DFT results

Q: What does hybrid DFT (HSE06) give for a vacancy of O next to a vacancy of O in theta-Al2O3 (C2/m) (charge -1, spin 1/2, on the O site with 3 Al at a mean 1.83 Å and the O site with 3 Al at a mean 1.79 Å, about C1 symmetry, nucleus: O with 3 Al at 1.79 to 1.87 Å, 4.2 Å from the atom with the most spin)?
A: The p-projected spin magnetization within the atom's PAW sphere is 0.012 electrons.

Task: estimate the hybrid DFT (HSE06) result for the (Si_Hf–Zr_Hf) defect complex in ferroelectric orthorhombic HfO2 (charge +1, spin 1/2, about C1 symmetry, nucleus: O with 1 Zr at 2.00 Å and 2 Hf at 2.13 to 2.22 Å, 2.84 Å from the atom with the most spin) (remark: the electron may be partly the host's own).
Answer: p-projected spin magnetization within the atom's PAW sphere 0.021 electrons

Task: estimate the hybrid DFT (HSE06) result for the (Hf_Al–Li_Al) defect complex in wurtzite AlN (P63mc, no. 186) (charge +1, spin 1, about Cs symmetry, nucleus: Li with 4 N at 1.93 to 2.14 Å, part of the defect, 2.14 Å from the atom with the most spin).
Answer: p-projected spin magnetization within the atom's PAW sphere 0.010 electrons